At the RPBE on rescaled rev-vdW-DF2 geometries level, Si-terminated TaSi2(10-12) with one Ta atom 1.2 Å below the surface replaced by Sb (Sb displaced from the lattice site after relaxation) (remark: the same calculation in rev-vdW-DF2 missed its lab check on pure metals) shows a substitution energy (Sb taken from gaseous SbH3 minus 3/2 H2, Ta returned to solid Ta) of 0.80 eV.

According to PBEsol on r²SCAN+rVV10 geometries, F in place of O at the 180° domain wall on (010) in polar orthorhombic (Pca21) Hf0.5Zr0.5O2 (with the tetragonal pattern reversed and the polar layers in register, which is locally Pbca, cations ordered in planes that alternate along c, charge +1, defect at (0.25, 0.25, 0.25) of the non-polar parent's cell, 4-fold O site, one defect per 53 Å² of wall, wall moving with oxygen crossing the cation plane) (remark: not checked against measurements) has a barrier for the same area of wall without the defect of 0.729 eV.

According to RPBE//rev-vdW-DF2, the cyclo[C(CCH)CHCHCHCH] surface species on molybdenum (110) (remark: the same calculation in rev-vdW-DF2 missed its lab check) has a formation energy (against CH4(g) and H2(g)) of 7.60 eV.

At the B3LYP-D4/C-PCM level, the third intermediate in the aqueous cleavage of the Si-Si bond of Si(OH)3-SiH2OH (a cluster model of silicon) by water (3 further explicit waters, in pure water, associative path; at this point: with the bond broken and a new group on the center) shows a Si-Si distance (bond to the leaving group) of 3.967 Å.

According to DFT-PBEsol, randomly located yttrium vacancy defects (V_Y) in yttrium monosilicide in Cmcm (Y-site fraction 12%, overall site fraction 6.2/100) has a shortest distance from Y to the nearest Y of 3.45 Å, a shortest distance from Y to the nearest Si of 2.84 Å and a shortest distance from Si to the nearest Si of 2.34 Å.

According to HISS, interstitial H near the interface of amorphous Al2O3 on amorphous InGa3Zn2O8 (0.6 Å into the amorphous InGa3Zn2O8 from interface 1, bonded to 1 O at charge +1, bonded to 1 Ga + 1 Zn at charge -1) (remark: one site in one model; a metastable level in HSE06; the glass itself may hold the carrier; the H stays a proton, with its electrons on the stack's own atoms; not converged with the cell's size; its depth differs with its charge; the same calculation in HSE06 missed its lab check) has a transition level above valence band of amorphous InGa3Zn2O8 (0/-1) of 3.12 eV.

At the B2GP-PLYP-D3(BJ)//ωB97X-D3(BJ) level, gaseous Fe(C2H4)(CO)4 (name: tetracarbonyl(ethylene)iron) (remark: not checked against measurements; the double hybrid and the other functionals disagree; an electronic state is unsure) shows a vertical ionization energy of 9.45 eV.

At the r²SCAN+rVV10 level, polar Pca2₁ ZrO2 with cation-site fractions of 3.12% La and 3.12% Ta (fully relaxed Zr30LaTaO64 supercell, one special quasi-random structure) shows an effective coordination number of La of 6.8, a mean bond length of La of 2.369 Å, an effective coordination number of Zr of 6.7, a mean bond length of Zr of 2.147 Å, an effective coordination number of Ta of 6.5 and a mean bond length of Ta of 2.046 Å.